Computed values

r2SCAN+rVV10 gives C3H11NO7P2Zn (P-1) a K/G of 2.23, a longitudinal wave velocity of 4.69 km s⁻¹, a transverse wave speed cT of 2.48 km s⁻¹, an average sound velocity of 2.78 km s⁻¹, a T_Debye of 399 K and a κph,min of 1.3 W m⁻¹ K⁻¹.
r2SCAN gives orthorhombic TaCoNiRh (Pmmm, No. 47) a minimum Ni–Rh interatomic distance of 2.61 Å and a minimum Ta–Co interatomic distance of 2.61 Å.